First-principles data

otherwise clean GaN(10-10), with one Si atom in the nearest like top site that isn't bonded to the site, reaction H* + H* → H2(g) (recombinative desorption) at two bonded surface atoms (Ga-H and N-H), 1.32 nm² cell / transition-state theory on ωB97M-V//r2SCAN+rVV10 (remark: r2SCAN+rVV10 missed its lab check on barriers) / log10 of the rate coefficient for crossing the barrier, in s⁻¹, at 700 °C: 0.1 / log10 of the rate coefficient for crossing the barrier, in s⁻¹, at 900 °C: 2.4 / log10 of the rate coefficient for crossing the barrier, in s⁻¹, at 1100 °C: 4.0
ordered Hf0.5Zr0.5O2 in Pc, Mn on the Hf site, polar orthorhombic phase, Hf and Zr in alternate (001) planes, charge -1, spin 2, about C1 symmetry, nucleus: O with 2 Zr at 1.97 to 2.09 Å and 1 Mn at 2.12 Å, 2.12 Å from the atom with the most spin / HSE / p-orbital spin population in the atom's PAW sphere: 0.053 electrons
alpha-Al2O3, complex of Ge on the Al site and Ge on the Al site, charge -1, spin 1/2, about C1 symmetry, nucleus: Ge with 6 O at 1.90 to 2.14 Å, part of the defect and with the most spin / PBEsol on HSE06 geometries (remark: this charge is never the stable one; the isotropic part lacks core polarization) / ⁷³Ge isotropic HF parameter a: -1373 MHz / anisotropic ⁷³Ge hyperfine coupling constant b (A∥ = a + 2b): -2.25 MHz
reaction Rh(MeCp)* → Rh(cyclo[C(CH2)CHCHCHCH])* + H* on Rh(111) / harmonic transition-state theory on optB88-vdW//rev-vdW-DF2 (remark: the same calculation in rev-vdW-DF2 missed its lab check on barriers; an adsorbate's ring lies on the surface, and has nearly left its metal) / log10 of the site-normalized backward rate constant in s⁻¹ at unit coverages, 300 °C: 4.8
NTa in Fm-3m, isolated 1.32 nm thick (100) slab, 6-layer slab at 300 K, current in the [011] direction / r²SCAN (remark: not checked against measurements) / G_ball/W: 20.9 G₀/nm / G_ballistic/A: 1.23 ×10¹⁵ S/m² / ballistic conductance per unit area normalised by its bulk value: 0.745 / bulk-normalized conductivity (CRTA, same τ as bulk): 0.603
wurtzite AlN in P63mc, Mg interstitial defect, neutral defect, directionally averaged / PBEsol (partly with r2SCAN force constants) + T-matrix and Boltzmann transport (remark: the same calculation in r2SCAN missed its lab check) / lattice thermal conductivity κL (300 K, 1e17 defects/cm³): 311 W/m-K / lattice thermal conductivity at room temperature for a defect concentration of 1 × 10¹⁸ cm⁻³: 300 W/m-K / phonon contribution to the thermal conductivity at room temperature with 1 × 10¹⁹ defects per cm³: 231 W/m-K / κL at room temperature with 1 × 10²⁰ defects/cm³: 103 W/m-K / lattice thermal conductivity (LTC) with 1 × 10^21 defects/cm^3 at room temperature: 34.9 W/m-K
CoCp2 adsorbed on Si(100)-(2×1), with one NH2 and one H on each dimer, and every NH2 on the same side of the row, associative (non-dissociative) adsorption at 0.85 nm⁻² / r2SCAN+rVV10 / adsorbate charge state from Bader charge analysis (net charge, electron gain negative): 0.02 e / shift in the local vacuum level above the surface upon adsorption: -0.42 eV / absolute net spin population of the adsorbate from Hirshfeld analysis: 0.97 μB
4H-CSi in P63mc, complex of a native C interstitial and an O interstitial defect, 4H polytype, charge -2, C1 symmetry, local vibrational mode: the 3rd highest of 4 found about its light atoms, mainly a stretch of C-O / PBEsol at r2SCAN's lattice (remark: may lie within the host's longitudinal optical band) / ω_harm: 1005 cm-1
amorphous indium gallium zinc oxide with an atomic ratio of In:Ga:Zn = 1:3:2, Ga atom (bonded to 4 O; 1.86 Å from the defect) at an O vacancy (charge +2; the missing O was bonded to 3 Ga; nearest metals Ga at 1.9 Å, Ga at 2.1 Å, Ga at 2.4 Å, Ga at 3.3 Å and Ga at 3.3 Å) / HSE06 on r2SCAN geometries (remark: such values missed their lab check; a learned potential made the glass; includes a lasting rearrangement of the glass) / ⁷¹Ga C_Q: 27.6 MHz
quartz (O2Si) in P3221, complex of Ga on the Si site and a Cu interstitial defect, charge -1, spin 1/2, about C1 symmetry, nucleus: Cu with 2 O at 1.96 to 2.29 Å and 1 Si at 2.34 Å, part of the defect and with the most spin / HSE (remark: not checked against measurements; this charge is never the stable one) / ⁶³Cu quadrupole coupling constant CQ: 42.0 MHz / EFG asymmetry parameter η: 0.45
vacant As site close to the coherent, pseudomorphic Al0.25Ga0.75As/GaAs(001) interface, 3.5 Å deep in GaAs, measured from interface 1, 4-fold coordinated by Ga / HSE (remark: one site in one model) / integrated spin density in charge state +1: 0.00 μB / shortest Ga–Ga internuclear distance across the vacancy with defect charge q = +1: 2.95 Å
O-covered InP(110) at a coverage of 4.1 O atoms/nm², starting from the clean surface, A = 1.47 nm² per surface cell / RPBE//r2SCAN+rVV10 (remark: a rebuilt layer, which a real surface needn't reach; r2SCAN+rVV10 missed its lab check on level shifts) / surface-modification-induced change in vacuum level relative to the electrostatic potential at the slab center: -0.02 eV
[Zr(OH)2(H2O)6]²⁺ + C2H4O2 = [Zr(C2H3O2)(OH)(H2O)5]²⁺ + 2 H2O (aqueous), ligand, in any protonation state: acetate / ωB97M-V/SMD//B3LYP-D4 with 12 explicit outer waters plus a DLPNO-CCSD(T) correction found without them (remark: not checked against measurements, and ωB97M-V/SMD's mean absolute error on binding constants is 2.5 log units) / logarithmic equilibrium constant log K at 25 °C: 3.5
amorphous In-Ga-Zn oxide (In:Ga:Zn = 3:2:1), Ga atom (bonded to 4 O at 1.82 to 1.88 Å), defect-free, quenched sample 6 / r2SCAN with semicore states (remark: such values missed their lab check; a learned potential made the glass; the sign means little, as η is near 1) / ⁷¹Ga C_Q: 16.5 MHz
loss of one H atom from adsorbed CH2CH to the Al/Ru-terminated RuAl(110) surface, leaving C2H2* and H* / harmonic transition-state theory on RPBE//rev-vdW-DF2 (remark: the saddle is mainly another motion than the bond's breaking) / log10 of the forward rate coefficient in s⁻¹ at 200 °C: 7.8 / log10 of the forward rate coefficient in s⁻¹ at 300 °C: 8.6 / log10 of the forward rate coefficient in s⁻¹ at 400 °C: 9.2 / log10 of the site-normalized backward rate constant in s⁻¹ at unit coverages, 300 °C: 2.5
H-free amorphous silicon oxycarbide with 9 at.% C (Si42C10O64 model), reaction Si-C + HBr → Si-Br + H-C of one molecule with one Si-C bond, attack at Si with 3 O and 1 C nearest neighbors, breaking a typical 1.89 Å bond to C, which has 4 Si neighbors and bond angles of 107°, 114° and 117° with that bond / PBE0-D3(BJ) on r2SCAN+rVV10 geometries (remark: the same calculation in r2SCAN+rVV10 missed its lab check on reaction energies; the glass is a bond-switching model; the molecule splits at another bond first) / product-state energy with the free molecule plus empty glass as the zero of energy (negative = more stable): 2.23 eV
the gas-phase ion-pair formation e⁻ + La(NH2)(OiPr)2 → La(OiPr)2⁺ + NH2⁻ + e⁻ / B2GP-PLYP-D3(BJ)//ωB97X-D3(BJ) (remark: not checked against measurements) / thermodynamic threshold (T = 0 K): 7.85 eV
homogeneous gas reaction in which SiBr4 and GeH4 swap ligands to yield SiHBr3 and GeH3Br / PW6B95-D3(BJ)//ωB97X-D3(BJ) (remark: not checked against measurements) / enthalpy barrier at 298 K with respect to the free reactants on the singlet potential energy surface: 177.0 kJ mol⁻¹
PH* → H* + P* on Pt(111) / r2SCAN+rVV10//rev-vdW-DF2 (remark: the same calculation in rev-vdW-DF2 missed its lab check; the saddle is mainly another motion than the bond's breaking) / energy barrier for the surface reaction from the adsorbed initial state: 0.63 eV
AsGa in F-43m, bismuth on the arsenic site at the undissociated screw dislocation, Burgers vector 1/2⟨110⟩, line along ⟨110⟩, core structure: glide set, reconstructed with a double period, one defect per 16.0 Å of line / r²SCAN (remark: this method missed its lab check in Si) / defect–dislocation interaction energy at defect charge q = 0, with attraction counted as positive: 0.52 eV
O4SiZr in I41/amd, Y on the Zr site, charge +1, spin 1, about C1 symmetry, nucleus: Zr with 8 O at 2.06 to 2.31 Å, 7.08 Å from the atom with the most spin / DD-PBE0 on HSE06 geometries (remark: the isotropic part is numerically unsure by about 3 MHz; the isotropic part lacks core polarization) / a_iso(⁹¹Zr): 5.43 MHz
cyclo[C(CH3)(NCH3)N(CH3)SiH](ads) on Ni(111) / rev-vdW-DF2 (remark: this method missed its lab check; some starts fell apart, so it may be short-lived) / energy of formation from CH4(g), NH3(g), SiH4(g) and H2(g): 2.78 eV
CH3CH2I on Ru(0001) with 4.9 preadsorbed I atoms per nm², lateral cell area: 1.02 nm² / RPBE//rev-vdW-DF2 (remark: the same calculation in rev-vdW-DF2 missed its lab check on clean surfaces) / Ead (negative = bound): 0.41 eV / change in adsorption energy relative to the clean surface (positive = weaker binding): 0.86 eV
B2Hf in P6/mmm, vacancy-mediated Mn diffusion, replacing hafnium, with a hafnium-site vacancy as its partner / RPBE on r2SCAN geometries (remark: not checked against measurements; may not be converged with the cell's size) / solute–vacancy binding enthalpy at 0 K (positive when the pair is bound): -0.11 eV